Simulation summary

Within rev-vdW-DF2//r2SCAN+rVV10, (dimethylamino)dimethyl(octyl)silane adsorbed on bare Ru(0001) (1.57 nm² cell) (remark: this method missed its lab check on desorption; crowded by its periodic images) is found to have a molecular E_ads, negative for exothermic adsorption of -1.87 eV. Within rev-vdW-DF2//r2SCAN+rVV10, butylphosphonic acid adsorbed on amorphous SiO2 with 4.1 OH per nm² (1.45 nm² cell) (remark: not checked against measurements; one patch of a glass that a learned potential made; the slab has a lower form) is found to have a molecular E_ads, negative for exothermic adsorption of -1.52 eV. Bis(ethylbenzene)molybdenum adsorbed on a full inhibitor layer of pyridine (bound by pyridine → C5H4N* + ½ H2; 4.7 per nm²) on clean (110) facet of W (1.48 nm² cell) was studied in r2SCAN+rVV10 (remark: not checked against measurements; a structure isn't fully relaxed), where its molecular E_ads, negative for exothermic adsorption equals -0.78 eV. Within rev-vdW-DF2//r2SCAN+rVV10, dimethylbis(methylcyclopentadienyl)hafnium adsorbed on amorphous Ta2O5 film surface with an areal OH density of 4.7/nm² (1.27 nm² cell) (remark: not checked against measurements; one patch of a glass that a learned potential made; the slab has a lower form) is found to have a molecular E_ads, negative for exothermic adsorption of -1.21 eV. Tetrakis(dimethylamido)zirconium adsorbed on a full inhibitor layer of aniline (bound by aniline → C6H6N* + ½ H2; 4.5 per nm²) on clean TiN(100) (1.78 nm² cell) was studied in rev-vdW-DF2//r2SCAN+rVV10 (remark: not checked against measurements; its electronic state is in doubt), where its molecular E_ads, negative for exothermic adsorption equals -0.58 eV. Bis(ethylcyclopentadienyl)ruthenium adsorbed on a full inhibitor layer of bis(dimethylamino)dimethylsilane (bound by SiMe2(NMe2)2 + H* → SiC4H12N* + C2H7N; 1.8 per nm²), less one molecule per cell, on amorphous Al2O3 film surface with an areal OH density of 7.2/nm² (1.11 nm² cell) was studied in r2SCAN+rVV10 (remark: not checked against measurements; one patch of a glass that a learned potential made; the slab has a lower form), where its molecular E_ads, negative for exothermic adsorption equals -1.17 eV. Within HSE06-D3(BJ)//r2SCAN+rVV10, tris(acetylacetonato)ruthenium adsorbed on a full inhibitor layer of acetic acid (bound by AcOH + NH2* → C2H3O2* + NH3; 4.3 per nm²), less one molecule per cell, on NH2/NH-terminated amorphous Si3N4 (4.3 NH2/nm², 4.3 NH/nm²) (1.16 nm² cell) (remark: not checked against measurements; one patch of a glass that a learned potential made; the slab has a lower form) is found to have a molecular E_ads, negative for exothermic adsorption of -1.22 eV. Within RPBE//r2SCAN+rVV10, (cyclopentadienyl)tris(dimethylamido)hafnium adsorbed on clean (111) facet of Cu (0.88 nm² cell) (remark: not checked against measurements; crowded by its periodic images) is found to have a molecular E_ads, negative for exothermic adsorption of 2.19 eV.